Computed values

According to DFT-PBEsol, t-HfO$_2$:La (P42/nmc) with 6.25% La on the cation sublattice and 1.56% charge-compensating V_O on the O sublattice (ε$_{xx}$ = ε$_{yy}$ = -3% referred to the polar phase's (001) plane, this phase's own lowest-energy orientation, one SQS realization, Hf$_{30}$La$_2$O$_{63}$) (remark: not checked against measurements; the tetragonal cell is distorted, and is tetragonal only on average) has a shortest edge of the pseudocubic cell of 4.892 Å, a middle edge of the pseudocubic cell of 5.101 Å and a longest edge of the pseudocubic cell of 5.205 Å.
At the DFT (LDA) level, t-HfO$_2$:Al (P42/nmc) with 6.25% Al on the cation sublattice and 1.56% charge-compensating V_O on the O sublattice (cell and ions relaxed to zero stress, single Hf$_{30}$Al$_2$O$_{63}$ SQS cell) (remark: not checked against measurements; the tetragonal cell is distorted, and is tetragonal only on average) shows a shortest edge of the pseudocubic cell of 5.007 Å, a middle edge of the pseudocubic cell of 5.008 Å and a longest edge of the pseudocubic cell of 5.104 Å.
At the DFT (r2SCAN) level, Sc-W co-doped m-Hf$_{0.5}$Zr$_{0.5}$O$_2$ (P21/c), 6.25 cat% Sc and 3.12 cat% W (cell and ions relaxed to zero stress, single Zr$_{15}$Hf$_{14}$Sc$_2$WO$_{64}$ SQS cell) (remark: not checked against measurements) shows a shortest edge of the pseudocubic cell of 5.126 Å, a middle edge of the pseudocubic cell of 5.193 Å and a longest edge of the pseudocubic cell of 5.307 Å.
At the DFT (r2SCAN) level, t-ZrO$_2$:Y (P42/nmc) with 12.5% Y on the cation sublattice and 3.12% charge-compensating V_O on the O sublattice (ε$_{xx}$ = ε$_{yy}$ = 0% referred to the polar phase's (111) plane, this phase's own lowest-energy orientation, one SQS realization, Zr$_{28}$Y$_4$O$_{62}$) (remark: not checked against measurements; the tetragonal cell is distorted, and is tetragonal only on average) shows a shortest edge of the pseudocubic cell of 5.161 Å, a middle edge of the pseudocubic cell of 5.165 Å and a longest edge of the pseudocubic cell of 5.168 Å.
According to DFT (LDA), polar orthorhombic (Pca21) ZrO2 with Sr on 3.12% of the cation sites and compensating vacancies on 1.56% of the O sites (clamped to the polar phase's (111) plane at 0% biaxial strain, in its own lowest orientation, one quasi-random Zr31SrO63 cell) (remark: not checked against measurements) has a shortest edge of the pseudocubic cell of 5.022 Å, a middle edge of the pseudocubic cell of 5.053 Å and a longest edge of the pseudocubic cell of 5.222 Å.
According to DFT-PBEsol, tetragonal (P42/nmc) ZrO2 with Gd on 12.5% of the cation sites and compensating vacancies on 3.12% of the O sites (clamped to the polar phase's (111) plane at 0% biaxial strain, in its own lowest orientation, one quasi-random Zr28Gd4O62 cell) (remark: not checked against measurements; the tetragonal cell is distorted, and is tetragonal only on average) has a shortest edge of the pseudocubic cell of 5.144 Å, a middle edge of the pseudocubic cell of 5.148 Å and a longest edge of the pseudocubic cell of 5.151 Å.
According to DFT (r2SCAN), monoclinic (P21/c) HfO2 with Er on 6.25% of the cation sites and compensating vacancies on 1.56% of the O sites (stress-free, one quasi-random Hf30Er2O63 cell) (remark: not checked against measurements) has a shortest edge of the pseudocubic cell of 5.147 Å, a middle edge of the pseudocubic cell of 5.188 Å and a longest edge of the pseudocubic cell of 5.316 Å.
At the DFT (LDA) level, 3.12 cat.% Ca-doped tetragonal HfO$_2$ (P42/nmc) with 1.56% compensating plus 1.56% uncompensated vacancies on the O sites (cell and ions relaxed to zero stress, single Hf$_{31}$CaO$_{62}$ SQS cell) (remark: not checked against measurements; the tetragonal cell is distorted, and is tetragonal only on average) shows a shortest edge of the pseudocubic cell of 5.019 Å, a middle edge of the pseudocubic cell of 5.026 Å and a longest edge of the pseudocubic cell of 5.099 Å.
According to DFT-PBEsol, Ce:Hf$_{0.5}$Zr$_{0.5}$O$_2$ in the antipolar Pbca phase, 6.25 cation% Ce (ε$_{xx}$ = ε$_{yy}$ = -1% referred to the polar phase's (001) plane, this phase's own lowest-energy orientation, one SQS realization, Hf$_{15}$Zr$_{15}$Ce$_2$O$_{64}$) (remark: not checked against measurements) has a shortest edge of the pseudocubic cell of 5.011 Å, a middle edge of the pseudocubic cell of 5.110 Å and a longest edge of the pseudocubic cell of 5.208 Å.
According to DFT (r2SCAN), Y-Nb co-doped m-ZrO$_2$ (P21/c), 6.25 cat% Y and 6.25 cat% Nb (ε$_{xx}$ = ε$_{yy}$ = -2% referred to the polar phase's (001) plane, this phase's own lowest-energy orientation, one SQS realization, Zr$_{28}$Y$_2$Nb$_2$O$_{64}$) (remark: not checked against measurements) has a shortest edge of the pseudocubic cell of 4.979 Å, a middle edge of the pseudocubic cell of 5.187 Å and a longest edge of the pseudocubic cell of 5.406 Å.
According to DFT (LDA), antipolar orthorhombic Hf$_{0.5}$Zr$_{0.5}$O$_2$ (Pbca) with 6.25 cat.% La, 3.12 cat.% Ti and charge-compensating oxygen vacancies (1.56% of O sites) (cell and ions relaxed to zero stress, single Zr$_{15}$Hf$_{14}$La$_2$TiO$_{63}$ SQS cell) (remark: not checked against measurements) has a shortest edge of the pseudocubic cell of 4.992 Å, a middle edge of the pseudocubic cell of 5.053 Å and a longest edge of the pseudocubic cell of 5.207 Å.
At the DFT (r2SCAN) level, P42/nmc tetragonal Hf$_{0.5}$Zr$_{0.5}$O$_2$:(V,N), V on 12.5% of cation sites, N on 6.25% of anion sites (cell and ions relaxed to zero stress, single Hf$_{14}$Zr$_{14}$V$_4$O$_{60}$N$_4$ SQS cell) (remark: not checked against measurements; the tetragonal cell is distorted, and is tetragonal only on average) shows a shortest edge of the pseudocubic cell of 5.051 Å, a middle edge of the pseudocubic cell of 5.062 Å and a longest edge of the pseudocubic cell of 5.266 Å.
According to DFT (LDA), monoclinic Hf$_{0.5}$Zr$_{0.5}$O$_2$ of space group P21/c doped with La (3.12% of cation sites) and Gd (3.12% of cation sites), compensated by vacancies on 1.56% of O sites (cell and ions relaxed to zero stress, single Hf$_{15}$Zr$_{15}$LaGdO$_{63}$ SQS cell) (remark: not checked against measurements) has a shortest edge of the pseudocubic cell of 5.089 Å, a middle edge of the pseudocubic cell of 5.187 Å and a longest edge of the pseudocubic cell of 5.246 Å.
At the hybrid DFT (HSE06) level, Hf$_{0.25}$Zr$_{0.75}$O$_2$:Gd (12.5 cat%) in the monoclinic P21/c phase with compensating V_O on 3.12% of sites (cell and ions relaxed to zero stress, single Zr$_{21}$Hf$_7$Gd$_4$O$_{62}$ SQS cell) (remark: not checked against measurements) shows a shortest edge of the pseudocubic cell of 5.194 Å, a middle edge of the pseudocubic cell of 5.227 Å and a longest edge of the pseudocubic cell of 5.348 Å.
According to r2SCAN+rVV10, HfO$_2$:Fe (6.25 cat%) in the monoclinic P21/c phase with compensating V_O on 1.56% of sites (cell and ions relaxed to zero stress, single Hf$_{30}$Fe$_2$O$_{63}$ SQS cell) (remark: not checked against measurements) has a shortest edge of the pseudocubic cell of 5.092 Å, a middle edge of the pseudocubic cell of 5.158 Å and a longest edge of the pseudocubic cell of 5.263 Å.
According to r2SCAN+rVV10, antipolar orthorhombic (Pbca) HfO2 with Nb on 6.25% of the cation sites and N on 3.12% of the anion sites (stress-free, one quasi-random Hf30Nb2O62N2 cell) (remark: not checked against measurements) has a shortest edge of the pseudocubic cell of 4.984 Å, a middle edge of the pseudocubic cell of 5.044 Å and a longest edge of the pseudocubic cell of 5.217 Å.
According to r2SCAN+rVV10, Ge-doped tetragonal Hf$_{0.5}$Zr$_{0.5}$O$_2$ (P42/nmc) with 6.25% of the cation sites substituted (ε$_{xx}$ = ε$_{yy}$ = -3% referred to the polar phase's (111) plane, this phase's own lowest-energy orientation, one SQS realization, Hf$_{15}$Zr$_{15}$Ge$_2$O$_{64}$) (remark: not checked against measurements; the tetragonal cell is distorted, and is tetragonal only on average) has a shortest edge of the pseudocubic cell of 5.041 Å, a middle edge of the pseudocubic cell of 5.048 Å and a longest edge of the pseudocubic cell of 5.253 Å.
According to DFT-PBEsol, P42/nmc HfO$_2$ containing 3.12% uncompensated V_O per O site (in-plane lattice fixed to that of the (001)-oriented polar phase under -2% biaxial strain, own lowest-energy orientation, Hf$_{32}$O$_{62}$ supercell) (remark: not checked against measurements) has a shortest edge of the pseudocubic cell of 4.914 Å, a middle edge of the pseudocubic cell of 5.123 Å and a longest edge of the pseudocubic cell of 5.178 Å.
According to DFT-PBEsol, Ba-doped antipolar orthorhombic Pbca ZrO$_2$ with 3.12% Ba on the cation sites and 1.56% charge-compensating O vacancies on the O sites (cell and ions relaxed to zero stress, single Zr$_{31}$BaO$_{63}$ SQS cell) (remark: not checked against measurements) has a shortest edge of the pseudocubic cell of 5.025 Å, a middle edge of the pseudocubic cell of 5.104 Å and a longest edge of the pseudocubic cell of 5.269 Å.
According to hybrid DFT (HSE06), t-HfO$_2$:Eu (P42/nmc) with 12.5% Eu on the cation sublattice and 3.12% charge-compensating V_O on the O sublattice (cell and ions relaxed to zero stress, single Hf$_{28}$Eu$_4$O$_{62}$ SQS cell) (remark: not checked against measurements; the tetragonal cell is distorted, and is tetragonal only on average) has a shortest edge of the pseudocubic cell of 5.136 Å, a middle edge of the pseudocubic cell of 5.136 Å and a longest edge of the pseudocubic cell of 5.155 Å.
According to DFT (r2SCAN), t-HfO$_2$:Y (P42/nmc) with 6.25% Y on the cation sublattice and 1.56% charge-compensating V_O on the O sublattice (ε$_{xx}$ = ε$_{yy}$ = +1% referred to the polar phase's (001) plane, this phase's own lowest-energy orientation, one SQS realization, Hf$_{30}$Y$_2$O$_{63}$) (remark: not checked against measurements; the tetragonal cell is distorted, and is tetragonal only on average) has a shortest edge of the pseudocubic cell of 5.096 Å, a middle edge of the pseudocubic cell of 5.110 Å and a longest edge of the pseudocubic cell of 5.313 Å.
At the DFT (LDA) level, tetragonal HfO$_2$:Gd,Nb (P42/nmc, 6.25% Gd and 6.25% Nb relative to all cations) (cell and ions relaxed to zero stress, single Hf$_{28}$Gd$_2$Nb$_2$O$_{64}$ SQS cell) (remark: not checked against measurements; the tetragonal cell is distorted, and is tetragonal only on average) shows a shortest edge of the pseudocubic cell of 5.016 Å, a middle edge of the pseudocubic cell of 5.040 Å and a longest edge of the pseudocubic cell of 5.103 Å.
According to DFT-PBEsol, P21/c HfO$_2$ with 6.25% of the cations replaced by Sn (ε$_{xx}$ = ε$_{yy}$ = 0% referred to the polar phase's (111) plane, this phase's own lowest-energy orientation, one SQS realization, Hf$_{30}$Sn$_2$O$_{64}$) (remark: not checked against measurements) has a shortest edge of the pseudocubic cell of 5.047 Å, a middle edge of the pseudocubic cell of 5.162 Å and a longest edge of the pseudocubic cell of 5.392 Å.
At the DFT (r2SCAN) level, ZrO$_2$:Sc (6.25 cat%) in the monoclinic P21/c phase with compensating V_O on 1.56% of sites (ε$_{xx}$ = ε$_{yy}$ = +3% referred to the polar phase's (111) plane, this phase's own lowest-energy orientation, one SQS realization, Zr$_{30}$Sc$_2$O$_{63}$) (remark: not checked against measurements) shows a shortest edge of the pseudocubic cell of 5.018 Å, a middle edge of the pseudocubic cell of 5.182 Å and a longest edge of the pseudocubic cell of 5.367 Å.